{"formula": "ScAl5N6", "sg": "P31m", "xc": "PBEsol", "atomic volume [Å³/atom]": 11.0}
{"formula": "Cl₆InK₄Tl", "sg": "C2/m, no. 12", "xc": "MACE-MPA-0 (machine-learned potential)", "atomic volume [Å³/atom]": 33.8}